Calculated properties

Calculations on a substitutional nitrogen impurity (N_O) in an amorphous oxide of In and Zn in the atomic ratio 1:2 (on a host O site, original nearest neighbours Zn (1.95 Å), Zn (1.98 Å), In (2.17 Å) and In (2.28 Å)) with DFT (r2SCAN) (remark: a learned potential made the glass; not checked against measurements, and a related check on crystals missed; a single hole may be bound too weakly; one site in one model) yield a transition level ε(+1/0) measured down from the CBM of 0.63 eV and a transition level ε(+1/0) measured from the VBM of 0.30 eV.

Calculations on the reaction Mo(CH3)F4* → MoF4* + CH3* on Mo(110) with harmonic transition-state theory on optB88-vdW//rev-vdW-DF2 (remark: the same calculation in rev-vdW-DF2 missed its lab check on barriers) yield a log10 kf(200 °C) in s⁻¹ of 6.9, a log10 kf(300 °C) in s⁻¹ of 8.0, a log10 kf(400 °C) in s⁻¹ of 8.8 and a log10 of the reverse rate constant in s⁻¹ at 300 °C, per site at unit coverages of 0.4.

Calculations on the Ru_Cu + O_i defect complex in Cu in Fm-3m, cubic (108-site supercell, pair separation 4.08 Å, 1 common host neighbor, O coordinated by 6 Cu) with DFT (r2SCAN) (remark: not checked against measurements) yield an Eb (positive if bound) of 0.007 eV.

With ωB97M-V//ωB97X-D3(BJ), we obtain for the reaction Mo(C₄H₆)(CO)₂(g) + e⁻ → Mo(C₄H₆)(CO)⁻(g) + CO(g) (ligand: butadiene) (remark: not checked against measurements; a ground state's spin is unsure) a thermochemical reaction threshold ΔE(0 K) of 1.02 eV.

With HSE06 on r2SCAN geometries, we obtain for an O atom (bonded to 4 In at 2.08 to 2.27 Å) in a-InZnO (In:Zn = 5:1) (pristine, quenched model 2) (remark: such values missed their lab check; a learned potential made the glass) a ¹⁷O NMR quadrupolar coupling parameter C_Q of 2.52 MHz.

Calculations on gas-phase protolytic ligand exchange between Al(CH₃)₂Cl and HN(CH₃)₂ forming Al(N(CH₃)₂)(CH₃)₂ and HCl with collision-limit rate theory on r2SCAN-D4//ωB97X-D3(BJ) (remark: the same calculation in ωB97M-V missed its lab check on rates; no saddle was found, and the real rate may be far lower; the pair may be trapped as a complex) yield a log10 rate constant (upper bound, cm3 molecule-1 s-1, 100 °C, high-P limit) of -21.6, a log10 rate constant (upper bound, cm3 molecule-1 s-1, 200 °C, high-P limit) of -19.3, a log10 rate constant (upper bound, cm3 molecule-1 s-1, 300 °C, high-P limit) of -17.8 and a log10 rate constant (upper bound, cm3 molecule-1 s-1, 400 °C, high-P limit) of -16.8.

With r2SCAN+rVV10, we obtain for a C atom (bonded to 3 F, and to Al of the surface) of intact adsorbed CF3 on NiAl(110) (clean surface) (adsorption density 1.08 nm⁻²) (remark: at best metastable, as a reacted form is lower) a shortest C–F bond of 1.36 angstrom, a longest C–F bond length of 1.37 angstrom, an adsorbate–surface C–Al bond length of 2.08 angstrom and a z coordinate relative to the highest non-hydrogen atom of the slab without adsorbate of 2.3 angstrom.

With rev-vdW-DF2//r2SCAN+rVV10, we obtain for the reaction Ru(chd)(CO)3 → Ru(chd)(CO)2* + CO (Ru(chd)(CO)3 = tricarbonyl(1,3-cyclohexadiene)ruthenium) on amorphous MoO3 with 4.1 OH per nm² (a model of molybdenum's native oxide) (1.46 nm² cell) (remark: r2SCAN+rVV10 missed its lab check on barriers; from a constrained structure, not a true saddle; one patch of a glass that a learned potential made) a ΔE‡ relative to the separated reactants of 0.17 eV.

With ωB97M-V/SMD//B3LYP-D4, we obtain for the aqueous oxidation of the Si-H bond of Si(SiH3)3-H (a cluster model of silicon) by H2SO5 (3 further explicit waters, etchant at 1 mol/L, its parts already together, one-step oxidation) (remark: this method missed its lab check) a reactant complex (RC) electronic energy relative to infinitely separated reactants of -18.8 kJ mol⁻¹ and a product complex (PC) electronic energy relative to infinitely separated reactants of -454.7 kJ mol⁻¹.

Calculations on the reaction O-H* + MoO2Cl2 → O-MoO2Cl* + HCl at a full inhibitor layer of acetic acid (bound by AcOH + OH* → C2H3O2* + H2O; 4.1 per nm²), less one molecule per cell, on OH-terminated amorphous TiO₂ (4.1 OH nm⁻²) (lateral cell area: 1.46 nm²) with HSE06-D3(BJ)//r2SCAN+rVV10 (remark: not checked against measurements; one patch of a glass that a learned potential made) yield a ΔE‡ relative to the separated reactants of -0.40 eV, an activation barrier from the adsorbed state of 0.79 eV, a change in transition-state energy due to the inhibitor (inhibited − uninhibited, most favorable site on each) of 0.67 eV, an E(adsorbed products) − E(separated reactants) of -0.90 eV and an E(separated products) − E(separated reactants) of -0.56 eV.

With r2SCAN+rVV10, we obtain for the 2-cation-layer free-standing (0001) slab of hexagonal wurtzite ZnO (P63mc) (2×2 cell, adsorbates: OH⁻ (positive face) and H⁺ (negative face), coverage 2 per 36 Å² on each face) (remark: not checked against measurements) a ⟨q_Bader⟩ of cations in cation layer 1 (numbered from the surface that P points to) of 1.29 e and a ⟨q_Bader⟩ of cations in cation layer 2 (numbered from the surface that P points to) of 1.27 e.

With transition-state theory on rev-vdW-DF2//r2SCAN+rVV10, we obtain for the reaction Ru(chd)(CO)3 → Ru(chd)(CO)2* + CO* (Ru(chd)(CO)3 = tricarbonyl(1,3-cyclohexadiene)ruthenium) at a full inhibitor layer of (dimethylamino)trimethylsilane (bound by SiMe3(NMe2) → SiC5H14N* + ½ H2; 1.9 per nm²), less one molecule per cell, on bare Ru(0001) (1.57 nm² cell, gas at 10 Pa) (remark: not checked against measurements; the inhibitors move aside, over an unknown barrier; with estimated vibrations) a log10(k/s⁻¹) from the adsorbed state at 250 °C of 11.8.